Computed values

Q: What does PBE+D3(BJ) give for VSnS3Se in P21/m (+1.5% uniaxial strain along [001])?
A: The magnetic moment is 0.14 μB/atom.

Q: What does PBE give for Mn₃SnC in Pm-3m (+1% isotropic strain within the (001) plane)?
A: The magnetic moment is 0.65 μB/atom.
In the lab, unstrained Mn3SnC (perovskite, Pm-3m) shows a saturation moment per atom of 0.42 μB (ferromagnetic, per Mn atom).

Q: What does LDA give for Ba₂CuWO₆ in Fm-3m (shear strain of +1.2% between the [110] and [001] directions)?
A: The magnetic moment is 0.00 μB/atom.

Q: What does PBE+D3(BJ) give for TiReSe₄ in P-6m2 (at 2 GPa)?
A: The magnetic moment is 0.07 μB/atom.

Task: estimate the PBE result for MnHfO3 in R-3.
Answer: magnetic moment 0.00 μB/atom

Task: estimate the PBEsol result for NiCoO₂ in R-3m (cell parameters taken from PtCoO₂).
Answer: magnetic moment 0.12 μB/atom

Q: What does PBE give for FeNiSn₂ in P6/mmm (at 12 GPa)?
A: The magnetic moment is 0.37 μB/atom.

Task: estimate the PBE result for Na₄IrO₄ in I4/m (-1.2% [110] uniaxial strain).
Answer: magnetic moment 0.33 μB/atom

Task: estimate the HSEsol result for CoNi₃O₄ in Cmmm (uniaxially strained by +3% along [001], zero transverse strain).
Answer: magnetic moment 1.12 μB/atom

Task: estimate the PBEsol result for TiCoCuAl in Pmmm (cell parameters taken from TiCoPtAl).
Answer: magnetic moment 0.00 μB/atom

Q: What does optB86b-vdW give for RuCo in R-3m?
A: The magnetic moment is 0.00 μB/atom.

Q: What does r2SCAN+rVV10 give for alpha′-NaV₂O₅ (starting from the Pmmn structure)?
A: The magnetic moment is 0.12 μB/atom.

Task: estimate the LDA result for CoNiCu in P3m1 (-0.75% isotropic strain within the (10-10) plane).
Answer: magnetic moment 0.64 μB/atom

Task: estimate the PBE+U result for NaNi₂AgF₇ in C2/c.
Answer: magnetic moment 0.09 μB/atom

Q: What does PBE give for CdNiO₂ in R-3m (+1.2% isotropic strain within the (0001) plane)?
A: The magnetic moment is 0.00 μB/atom.

Task: estimate the PBE+D3(BJ) result for VMoS4 in P-6m2.
Answer: magnetic moment 0.13 μB/atom